DFT results

| Formula | Space group | System | Theory | Calculated E_gap [eV] |
|---|---|---|---|---|
| (100)-oriented Sr2Sb surface | I4/mmm, no. 139 | 12.4 Å film | WC | 0.00 |
| (11-20)-oriented SrIn2N2 surface | P63/mmc, no. 194 | 7.0 Å film | DFT-r2SCAN | 0.54 |
| (10-10)-oriented CaAg2Ga surface | R-3m, no. 166 | 3.9 Å film | DFT-HSE06 | 0.00 |
| MgCu3Ga2 | P63/mmc, no. 194 | - | HISS | 0.00 |
| (110)-oriented FrK2As surface | Fm-3m, no. 225 | 11.7 Å film | HISS | 0.56 |
| ZrPS | P4/nmm, no. 129 | - | DFT-HSE06 | 0.00 |
| NbPo2H | R3m | - | HSE06+D3 | 1.01 |
| Ti2NbRu3 | P4/mmm, no. 123 | - | DFT-r2SCAN | 0.00 |
| Mn2ZnO6 | P-31m, no. 162 | - | DFT-HSE06 | 0.00 |
| (11-20)-oriented Co3NiCu2 surface | P-6m2, no. 187 | 3.7 Å film | HISS | 0.00 |
| Rb2NaLiCu2As2 | Pm, no. 6 | - | M11 | 5.57 |
| AgHg2InSe2S2 | Fmm2 | - | DFT-HSE06 | 0.66 |
| Rb5Cl4I | C2/m | (100) surface, 13.6 Å film | LAK | 3.78 |
| Na2Cu2ZrS4 | C2/m, no. 12 | - | DFT-HSE06 | 0.92 |
| CuAgP2Se2 | Pmc21, no. 26 | - | HSEsol | 0.00 |
| TiGe | - | thin film exposing the (001) face, about 9 Å thick | DFT-HSE06 | 0.00 |